- SiO2(101) (α-cristobalite, 4.9 single silanols/nm²), band of the Hf-S stretch of SH bonded to Hf (mixed with the torsion of SH bonded to Hf; one mode per cell) at the reacting site after the step O-HfI3* + H2S → O-HfI2(SH)* + HI (earlier: HfI4 binds at O-H and loses I as HI), cell area 1.6 nm²: rev-vdW-DF2 (remark: the product may have lower forms) mean length of the stretching bonds 2.474 Å
- clean Ru(0001), band of the symmetric Ru-Al stretch of Al bonded to two C and three Ru (mixed with the motion of the slab's own bonds; one mode per cell) at the reacting site after the step AlMe3 → AlMe2* + Me*, cell area 1.0 nm²: r2SCAN+rVV10 (remark: the product may have lower forms) mean length of the stretching bonds 2.520 Å, Cartesian force constant between the bond's two atoms (along the bond) 4.4 eV/Å², share of the named motion in the band 43 %
- Mo(110)-(2×1)-O surface, 0.5 ML O in threefold hollows, band of the symmetric Mo-N stretch of N bonded to two C and two Mo (mixed with the torsion of CH3 bonded to N; motion of the slab's own bonds; one mode per cell) at the reacting site after the step SiMe3(NMe2) → SiMe3* + NMe2*, cell area 1.1 nm²: PBEsol (remark: the product may have lower forms) mean length of the stretching bonds 2.160 Å
- Si(001)-2×1 surface without adsorbates, band of the symmetric Ge-H stretch of GeH2 bonded to two Ge (one mode per cell) at the reacting site after the step Ge2H6(g) → Ge2H5* + H* (at the two atoms of one dimer (bare Ge and bare Ge)), cell area 2.4 nm²: rev-vdW-DF2 (remark: the product may have lower forms) mean length of the stretching bonds 1.548 Å
- β-Si3N4(0001) functionalized with NH2 at 6.0/nm² and NH at 6.0/nm², band of the symmetric N-H stretch of weakly hydrogen-bonded NH2 bonded to Hf and Si (one mode per cell) at the reacting site after the step N-H* + HfCl4 → N-HfCl3* + HCl, cell area 1.5 nm²: PBEsol (remark: the product may have lower forms) mean length of the stretching bonds 1.027 Å